Computed values

crystal, space group, case, method, remark, result
amorphous InGaZnO4 of low density (5.53 g/cm³), -, "O atom (bonded to 2 In, 1 Ga and 1 Zn at 1.87 to 2.16 Å), defect-free, quenched sample 1", LAK on r2SCAN geometries, such values missed their lab check; a learned potential made the glass, ¹⁷O quadrupolar coupling constant C_Q -2.21 MHz
beta-silicon nitride, -, "Oᵢ-Si_N pair, charge 0, spin 1/2, on the N site with 3 Si at a mean 1.74 Å, about C1 symmetry, nucleus: Si with 4 N at 1.72 to 1.82 Å, 3.0 Å from the atom with the most spin", DD-PBE0 on HSE06 geometries, this charge is never the stable one; the isotropic part lacks core polarization, isotropic ²⁹Si hyperfine parameter A_iso -19.3 MHz; ²⁹Si anisotropic HFCC A_aniso (A∥ = A_iso + 2A_aniso) -0.66 MHz
"Pca2₁ HfO₂ with 3.12% Sr on cation sites, compensated by vacancies on 1.56% of O sites", -, "(001) film at 0% biaxial strain, one quasi-random Hf31SrO63 cell", LDA, not checked against measurements, average low-frequency dielectric constant at constant strain 21.2; static dielectric constant perpendicular to the film plane at constant strain 21.6; ε_∞ (mean) 5.10; static relative permittivity ε_r along the long axis a at constant strain 19.1; b-axis static k value at fixed strain 22.8; static k value along the polar c axis at fixed strain 21.6
ferroelectric lithium tantalate, R3c, "Clᵢ defect, with the pure elements as reservoirs", r2SCAN with HSE06 band edges, a lower state may be missing; not checked against measurements, defect formation energy E^f for a mid-gap Fermi level 4.14 eV; ground-state defect charge for E_F − E_V = E_g/2 -1 e